compound	space group	theory	electrons per atom (filled shells, Hg 5d)	band centre from the valence band top (filled shells, Hg 5d) [eV]	electrons per atom (filled shells, Zn 3d)	band centre from the valence band top (filled shells, Zn 3d) [eV]	electrons per atom (filled shells, Te 5s)	band centre from the valence band top (filled shells, Te 5s) [eV]
ordered Hg$_{0.5}$Zn$_{0.5}$Te	R3m	r²SCAN+rVV10	10	-7.10	10	-7.29	1.9	-11.45